Simulation summary

Formula & Space group & Functional & Formation energy [eV/atom] & observed \\
\hline
pyrite-type manganese diselenide & Pa-3 & B3LYP & -0.69 & formation enthalpy -180.5 kJ/mol (single crystal, 298.15 K, recalculated from 630-760 K with estimated heat capacity, emf) \\